DFT results

| Formula | System | Method | Remark | Result |
|---|---|---|---|---|
| gas-phase reaction Ge(hmds)2 + NH3 → Ge(NH2)(hmds) + SiMe3(NHSiMe3) | hmds: bis(trimethylsilyl)amido | ωB97M-V//PBE0-D3(BJ) | not checked against measurements; the barrier from the reactants' complex may be much higher | Δ‡H (one step, 298 K, from separated reactants) 33.6 kJ/mol; ΔG^‡ at 298 K, 1 bar for one step, referenced to isolated reactants 82 kJ/mol; ΔG^‡ at 500 K, 1 bar for one step, referenced to isolated reactants 115 kJ/mol; ΔG^‡ at 700 K, 1 bar for one step, referenced to isolated reactants 147 kJ/mol |
| the gas-phase reaction Si(NCO)4 + NH3 → Si(NCO)3(NH2) + HNCO | - | ωB97M(2)//PBE0-D3(BJ) | not checked against measurements; the barrier from the reactants' complex may be much higher | Δ‡H (one step, 298 K, from separated reactants) 95.2 kJ/mol |
| the gas-phase insertion Pt(MeCp)(CH3)3 + SiH2 → Pt(SiH2CH3)(MeCp)(CH3)2 | - | ωB97M-V//ωB97X-D3(BJ) | this method missed its lab check on activation energies; a lower saddle may exist | enthalpic barrier at 298 K from infinitely separated reactants along the singlet reaction path 11.1 kJ/mol |
| gas-phase reaction InEt3 + NH3 → InEt2(NH2) + C2H6 | - | CCSD(T)//PBE0-D3(BJ) | not checked against measurements; the barrier from the reactants' complex may be much higher | Δ‡H (one step, 298 K, from separated reactants) 63.7 kJ/mol |
| gas-phase reaction InH3 + H2O → InH2(OH) + H2 | - | ωB97M(2)//PBE0-D3(BJ) | not checked against measurements; the barrier from the reactants' complex may be much higher | Δ‡H (one step, 298 K, from separated reactants) 48.8 kJ/mol |
| gas-phase reaction Rh(iPr-amd)(chd) + H2 → RhH(chd) + HiPr-amd | chd: 1,3-cyclohexadiene, iPr-amd: N,N'-diisopropylacetamidinato | ωB97M(2)//PBE0-D3(BJ) | not checked against measurements; the saddle lies below the separated products; oxidative addition wasn't searched | Δ‡H (one step, 298 K, from separated reactants) 57.1 kJ/mol |
| addition MoOCl4(g) + CH3OH(g) → Mo(CH3O)(OH)Cl4(g) | - | CCSD(T)//ωB97X-D3(BJ) (ωB97X-V for some structures) | not checked against measurements; its basis overbinds saddles with such heavy atoms, so the barrier is probably too low | enthalpic barrier at 298 K from infinitely separated reactants along the singlet reaction path 95.3 kJ/mol |
| the gas-phase silylation ZrCl4 + Si2H6 → Zr(SiH3)Cl3 + SiH3Cl | - | CCSD(T)//ωB97X-D3(BJ) | not checked against measurements; its basis overbinds saddles with such heavy atoms, so the barrier is probably too low | enthalpic barrier at 298 K from infinitely separated reactants along the singlet reaction path 150.8 kJ/mol |
| gas-phase reaction BiPh3 + NH3 → BiPh2(NH2) + C6H6 | - | ωB97M-V//PBE0-D3(BJ) | not checked against measurements; the barrier from the reactants' complex may be much higher | Δ‡H (one step, 298 K, from separated reactants) 164.2 kJ/mol; ΔG^‡ at 298 K, 1 bar for one step, referenced to isolated reactants 206 kJ/mol; ΔG^‡ at 500 K, 1 bar for one step, referenced to isolated reactants 235 kJ/mol; ΔG^‡ at 700 K, 1 bar for one step, referenced to isolated reactants 265 kJ/mol |
| oxidative addition RhCl(CO)(g) + CH4(g) → RhH(CH3)Cl(CO)(g) | - | CCSD(T)//ωB97X-D3(BJ) | the same calculation in ωB97M-V missed its lab check on activation energies; its basis overbinds saddles with such heavy atoms, so the barrier is probably too low | enthalpic barrier at 298 K from infinitely separated reactants along the singlet reaction path -19.2 kJ/mol |
| gas-phase reaction AlEt2Cl → AlHEtCl + C2H4 | - | ωB97M(2)//PBE0-D3(BJ) | the same calculation in ωB97M-V missed its lab check | one-step enthalpic barrier at 298 K 144.3 kJ/mol |
| gas-phase abstraction Co(acac)2 + H → Co(CH3C(O)CHC(CH2)O)(acac) + H2 | acac: acetylacetonate | PBE0-D3(BJ)//ωB97X-D3(BJ) | the same calculation in ωB97M-V missed its lab check on activation energies | activation enthalpy at 298 K (from separated reactants, quintet path) 14.1 kJ/mol |
| the gas-phase reaction Al(CH3)Br2 → AlBr + CH3Br | - | RPBE//PBE0-D3(BJ) | the same calculation in ωB97M-V missed its lab check on main-group barriers | enthalpy barrier at 298 K for one step 363.0 kJ/mol |
| the gas-phase ligand exchange MoH2Cp2 + Al(CH3)3 → MoH(CH3)Cp2 + AlH(CH3)2 | - | ωB97M-V//ωB97X-D3(BJ) | not checked against measurements | enthalpic barrier at 298 K from infinitely separated reactants along the singlet reaction path 140.8 kJ/mol |
| the gas-phase reaction CoCp(CO) + Si(OH)(CH3)(OSiH3)2 → CoH(OSi(CH3)(OSiH3)2)Cp(CO) | second reactant: a molecular model of a silanol beside a methyl; surface modeled: a low-k organosilicate | PBE0-D3(BJ)//ωB97X-D3(BJ) | not checked against measurements | enthalpic barrier at 298 K from infinitely separated reactants along the triplet reaction path 113.8 kJ/mol |
| gas-phase reaction AlH2(NEtMe) → AlH3 + MeN=CHMe | - | PBE0-D3(BJ) | not checked against measurements; the saddle lies below the separated products | one-step enthalpic barrier at 298 K 134.3 kJ/mol; activation entropy ΔS‡ at T = 298 K and p = 1 bar for a single step -10 J/(mol K) |
| gas-phase protolysis Ir(EtCp)(cod) + HCl → Ir(cod)Cl + EtCpH | EtCpH: 1-ethylcyclopentadiene, cod: 1,5-cyclooctadiene | r²SCAN-D4//ωB97X-D3(BJ) | the same calculation in ωB97M-V missed its lab check on activation energies; the saddle lies below the separated products | enthalpic barrier at 298 K from infinitely separated reactants along the singlet reaction path 72.2 kJ/mol |
| gas-phase reaction SiH3(OiPr) → SiH3(OH) + propene | - | ωB97M(2)//PBE0-D3(BJ) | not checked against measurements | one-step enthalpic barrier at 298 K 251.0 kJ/mol |
| the gas-phase reaction WO2F2 + H2 → WO2HF + HF | - | PBE0-D3(BJ) | not checked against measurements | Δ‡H (one step, 298 K, from separated reactants) 129.8 kJ/mol; Eyring activation entropy of one step at 298 K and 1 bar, with separated reactants as reference -114 J/(mol K) |
| gas-phase reaction SiH4 → SiH2 + H2 | - | r²SCAN+rVV10//PBE0-D3(BJ) | the same calculation in ωB97M-V missed its lab check on main-group barriers; the saddle lies below the separated products | enthalpy barrier at 298 K for one step 218.5 kJ/mol |
| the gas-phase ligand exchange SiH2Cl2 + Al(C2H5)3 → SiHCl2CH2CH3 + AlH(C2H5)2 | - | PBE0-D3(BJ)//ωB97X-D3(BJ) | not checked against measurements | enthalpic barrier at 298 K from infinitely separated reactants along the singlet reaction path 37.4 kJ/mol |
| gas-phase reaction ZrCp2(OiPr)2 → ZrCp2H(OiPr) + Me2CO | - | r²SCAN-D4//PBE0-D3(BJ) | not checked against measurements | one-step enthalpic barrier at 298 K 192.7 kJ/mol |
| the gas-phase reaction SiH3(NEt2) + NH3 → SiH3(NH2) + HNEt2 | - | CCSD(T)//PBE0-D3(BJ) | not checked against measurements; the barrier from the reactants' complex may be much higher | Δ‡H (one step, 298 K, from separated reactants) 108.7 kJ/mol |
| gas-phase conversion of WO2Cl2 to WO2(HCOO)Cl via protonolysis by HCOOH with release of HCl | - | ωB97M-V//ωB97X-D3(BJ) | this method missed its lab check on activation energies; a lower saddle may exist | enthalpic barrier at 298 K from infinitely separated reactants along the singlet reaction path 25.6 kJ/mol |